Calculated properties

Compound & System & Theory & Remark & Result \\
\hline
reaction HI* → H* + I* on Ru(0001) precovered with 2.9 tmm per nm² & 1.02 nm² cell, tmm: trimethylenemethane & harmonic transition-state theory on r²SCAN+rVV10//rev-vdW-DF2 & the same calculation in rev-vdW-DF2 missed its lab check on clean surfaces' barriers; any barrier to entering the layer is left out & log₁₀ of the reaction probability per gas-surface collision at 300 °C, without blocking by the layer -1.3 \\
reaction Mo(CH2CHCH2)Cp(CO)2* → Mo(CH2CCH2)Cp(CO)2* + H* on Mo(321) precovered with 6.6 CO per nm² & simulation cell of 1.67 nm² in the surface plane & harmonic transition-state theory on r²SCAN+rVV10//rev-vdW-DF2 & the same calculation in rev-vdW-DF2 missed its lab check on clean surfaces' barriers; the barrier may be far too high, as the path may not begin at the reactant's lowest pose; any barrier to entering the layer is left out; may be too fast, as any rise to the separated fragments isn't counted & log₁₀ of the reaction probability per gas-surface collision at 300 °C, without blocking by the layer 0.0 \\
reaction Ir(C2H4)2(acac)* → Ir(C2H4)(acac)* + C2H4* on Ir(211) precovered with 4.4 Al per nm² & 1.82 nm² cell, acac: acetylacetonate & harmonic transition-state theory on optB88-vdW//rev-vdW-DF2 & the same calculation in rev-vdW-DF2 missed its lab check on clean surfaces' barriers; DFT didn't follow the whole path; may be too fast, as any rise to the separated fragments isn't counted & log10 of the reaction probability per gas-surface collision at 300 °C 0.0 \\